{"compound": "La2Ag4Zn5", "space_group": "#69", "method": "r2SCAN meta-GGA", "L* (CIELAB colour)": 81, "CIELAB a*": -2, "CIE b*": 5, "CIELAB chroma C*": 6}
{"compound": "TlCd2F5", "space_group": "#63", "method": "r2SCAN shifted to the HSE06 gap", "absorption threshold for vertical transitions at α = 1 μm⁻¹ [eV]": 5.06, "theoretical absorption threshold measured from the band-gap energy [eV]": 0.74, "absorption threshold for vertical transitions at α = 10 μm⁻¹ [eV]": 5.22, "absorption coefficient at 589 nm from direct transitions [per μm]": 0.00, "ideal solar cell efficiency for a 0.5 μm thick absorber with direct absorption only [%]": 0.0}